Computed values

With TPSSh, we obtain for Zn4PbSe5 in I-4m2, #119 a calculated smallest direct gap of 1.867 eV. With DFT (PBEsol), we obtain for matlockite-type BaFCl in P4/nmm, #129 (in the BaFBr lattice) a calculated smallest direct gap of 5.334 eV.